When a free-standing (101) film of 6 cation layers cut from anatase (I41/amd) TiO2 (2×1 cell, bare) is calculated with one-shot HSE06 on r2SCAN+rVV10 orbitals and geometries (remark: not checked against measurements; these methods wrongly put other TiO2 phases below rutile), the energy difference ΔE relative to the bulk tetragonal rutile (P42/mnm) phase is 27.7 meV per cation and the energy of the parent bulk crystal relative to bulk rutile (P42/mnm) is -90.5 meV per cation.